Crystal & Space group & System & Method & Remark & Result \\
\hline
Pd4AuCuSn2 & Pmmm & -4.5% biaxial strain in the (001) plane, other dimensions held & LDA & - & average DOS within approximately ±0.2 eV of the Fermi level 0.528 states/eV per atom; energy difference ΔE with respect to the unstrained lattice 86.85 meV atom⁻¹; mean in-plane stress σ∥ (positive = tensile) -23.02 GPa \\
TmCuGe & P6₃mc & - & HISS & - & average DOS within approximately ±0.2 eV of the Fermi level 0.129 states/eV per atom; spin polarization P close to the Fermi level 18.61 %; maximum site-projected spin moment 2.009 μB \\
HfNb₄C₅ & R3̄m & - & HSE06 & - & average DOS within approximately ±0.2 eV of the Fermi level 0.195 states/eV per atom \\
δ-NbNi₃ & - & uniaxially strained by -1% along [100] & HSE06 & - & average DOS within approximately ±0.2 eV of the Fermi level 0.397 states/eV per atom; energy difference ΔE with respect to the unstrained lattice 1.238 meV atom⁻¹; uniaxial stress σ (positive in tension) -3.075 GPa \\
SrCuPb & P6₃/mmc & - & HSEsol & doubtful: it relaxed to a cell whose proportions differ from the given one's by over 8% & average DOS within approximately ±0.2 eV of the Fermi level 0.765 states/eV per atom \\
tetragonal TiIr & - & [001], [100] shear strain component = +1.8% & HSE12s+SOC & - & average DOS within approximately ±0.2 eV of the Fermi level 0.595 states/eV per atom; average band velocity magnitude at EF 5.491 10⁵ m/s; energy difference ΔE with respect to the unstrained lattice 1.153 meV atom⁻¹; shearing stress 1.446 GPa \\
PtAg & R-3m & - & LDA & - & average DOS within approximately ±0.2 eV of the Fermi level 0.736 states/eV per atom; average band velocity magnitude at EF 4.953 10⁵ m/s \\
NiCo₃Ge₃Si & R3 & under biaxial strain of -2.4% in the (101̄0) plane & HSE06 & - & average DOS within approximately ±0.2 eV of the Fermi level 0.272 states/eV per atom; energy difference ΔE with respect to the unstrained lattice 15.56 meV atom⁻¹; mean in-plane stress σ∥ (positive = tensile) -9.278 GPa \\
In₄BPAs₄ & Imm2 & - & r²SCAN & - & average DOS within approximately ±0.2 eV of the Fermi level 0.044 states/eV per atom \\
ZrIr₇ & Fm3̄m & - & MS2 & - & average DOS within approximately ±0.2 eV of the Fermi level 0.723 states/eV per atom \\
SrPtGa₂Ge & I4mm & at 10 GPa & MS0 & - & average DOS within approximately ±0.2 eV of the Fermi level 0.344 states/eV per atom \\
Hf₂TaCoSi₄ & Pmm2 & - & r²SCAN & - & average DOS within approximately ±0.2 eV of the Fermi level 0.466 states/eV per atom \\
ZrIr₆Al & P4/mmm & - & WC & - & average DOS within approximately ±0.2 eV of the Fermi level 0.863 states/eV per atom \\
Hf₃Mn₂Ag & P4/mmm & at 5 GPa & r2SCAN+rVV10 & - & average DOS within approximately ±0.2 eV of the Fermi level 0.605 states/eV per atom \\
La₄ZnAg₂In & R3̄m & - & HSE06 & - & average DOS within approximately ±0.2 eV of the Fermi level 0.646 states/eV per atom \\
Sc₂Pd₄ZnIn & R3̄m & under biaxial strain of +0.75% in the (112̄0) plane & r²SCAN & - & average DOS within approximately ±0.2 eV of the Fermi level 0.510 states/eV per atom; energy difference ΔE with respect to the unstrained lattice 1.115 meV atom⁻¹; mean in-plane stress σ∥ (positive = tensile) 1.451 GPa \\